Calculated properties

Q: What does GGA-PBEsol give for Rh2InSn (P4/mmm)?
A: The bulk modulus is 171 GPa.